Simulation summary

| Crystal | Symmetry | Case | Functional | Remark | Cleavage energy Ecl [J/m²] |
|---|---|---|---|---|---|
| HfPtS4 | C2/m | 2D sheet, thickness 1 layer | rev-vdW-DF2 | - | 0.29 |
| gray As | R-3m | sheet, 4 layers | rVV10 | - | 0.62 |
| SbTeBr | P3m1 | 2D sheet, number of layers: 5 | r²SCAN+D3(BJ) | - | 0.43 |
| Ta2W2O11 | R-3m | 2D sheet, number of layers: 2 | r²SCAN+D3(BJ) | - | 0.59 |
| Mo2Se3Te | C2/m | 2D sheet, number of layers: 2 | r²SCAN+D3(BJ) | - | 0.47 |
| Hf2TiS5Se | Cm | 2D sheet, thickness 1 layer | rVV10 | - | 0.39 |
| InNbO3 | R-3 | 2D sheet, number of layers: 4 | r²SCAN+rVV10 | - | 0.30 |
| HfSnPtSe6 | R3 | sheet, 1 layer | rVV10 | - | 0.38 |
| TaGaOCl4 | C2 | 2D sheet, number of layers: 3 | rVV10 | - | 0.29 |
| TaSn2Se6 | C2/m | sheet, 1 layer | r²SCAN+D3(BJ) | - | 0.31 |
| Sb4STe5 | Cm | 2D sheet, number of layers: 3 | rVV10 | - | 0.44 |
| GaSe2 | P-1 | sheet, 1 layer | HSE06+D3 | - | 0.20 |
| MoVS4 | Cm | 2D sheet, thickness 1 layer | rVV10 | - | 0.50 |
| Sr2ZnO2I2 | I4/mmm | sheet, 2 layers | r²SCAN+D3(BJ) | - | 0.28 |
| CdCl2-type MgCl2 | - | 2D sheet, thickness 1 layer | PET-OMat-S+D3(BJ) (machine-learned potential) | - | 0.20 |
| Sb2S3 | P21/c | sheet, 1 layer | r²SCAN+D3(BJ) | - | 0.34 |
| Pt3TeSe5 | R3 | sheet, 1 layer | r²SCAN+D3(BJ) | - | 0.44 |
| ZrSnS2Se2 | C2/m | 2D sheet, number of layers: 2 | rVV10 | - | 0.37 |
| Bi2O2BrI | P4mm | 2D sheet, number of layers: 2 | r²SCAN+D3(BJ) | - | 0.30 |
| BiSbSe3 | Pmn2_1 | 2D sheet, thickness 1 layer | r²SCAN+D3(BJ) | - | 0.46 |
| FeC6Sn2N6 | P-3 | 2D sheet, thickness 1 layer | r²SCAN+D3(BJ) | - | 0.34 |
| RuSe2 | C2/m | 2D sheet, number of layers: 2 | r²SCAN+D3(BJ) | - | 0.47 |
| SnSSe | P63mc | sheet, 4 layers | LDA | - | 0.22 |
| Hf3Pt2Se10 | C2/m | 2D sheet, thickness 1 layer | HSE06+D3 | - | 0.25 |
| NbMoSe4 | C2/m | 2D sheet, number of layers: 2 | rVV10 | - | 0.51 |
| ScTaS4 | P2/m | 2D sheet, thickness 1 layer | HSE06+D3 | - | 0.26 |
| WSTe | Pmma | 2D sheet, number of layers: 3 | rVV10 | - | 0.48 |
| InGaSTe | P-3m1 | 2D sheet, thickness 1 layer | r²SCAN+D3(BJ) | - | 0.28 |
| MoVPt2Se8 | P2 | sheet, 1 layer | r²SCAN+rVV10 | doubtful | 0.36 |
| H2CoO2 | P-3m1 | 2D sheet, number of layers: 3 | r²SCAN+rVV10 | - | 0.72 |
| Hf5S5Se3Te2 | Cm | sheet, 2 layers | rVV10 | - | 0.39 |
| CdI2-type SiS2 | - | 2D sheet, thickness 1 layer | rVV10 | - | 0.36 |